Computed values

Compound, Space group, System, Theory, Remark, Electron affinity χ [eV], experiment
BiSbSe2Te, No. 160, "freestanding sheet, layer count 1", r²SCAN+D3(BJ), -, 4.60, -
(110) Mg2Si surface, No. 225, 8.9 Å thick, RPBE, -, 3.14, -
(001) α-cristobalite GeO2 surface, No. 92, 9.0 Å thick, DFT-PBEsol, -, 6.04, -
galena (PbS), -, "(001) face, 17.7 Å thick", DFT-HSE06, -, 3.19, PbS (Fm-3m): electron affinity 4.6 eV (300 K)
InGaP2, P3m1, "(11-20) surface, 6.1 Å film", HSE06@PBE, -, 4.19, -
(11-20) ordered AlP0.5As0.5 surface, No. 160, 11.8 Å thick, DFT-PBE, -, 4.50, -
AlCl3, No. 12, "freestanding sheet, thickness of 3 layers", PBEsol+D3(BJ), -, 2.62, -
cubic diamond (C), -, "(111) face, H-passivated thin film, t = 12.3 Å", DFT-HSE06, -, 0.85, -
(100) In3PAs2 surface, No. 44, 4.3 Å thick, DFT-PBEsol, -, 3.62, -
CdHgAsI, R3m, "(11-20) surface, 6.7 Å film", DFT (LDA), -, 4.00, -
ZnO, -, "(100)-cut slab, thickness ~11 Å, Cd replacing the outermost Zn atoms", DFT-r2SCAN, -, 4.51, -
1T-HfS2, No. 164, "freestanding sheet, layer count 1", DFT-r2SCAN, -, 5.11, -
(0001) β-Ge3N4 surface, No. 176, 6.2 Å thick, DFT-PBE, -, 4.82, -
(100) Rb2S3 surface, No. 36, 3.8 Å thick, DFT-PBE, -, 2.92, -
Mo2S3Se, P21/m, "sheet, 3 layers", r²SCAN+rVV10, doubtful, 4.14, -
(10-10) FeMg2SrH8 surface, No. 164, 7.8 Å thick, DFT-PBEsol, doubtful, 2.20, -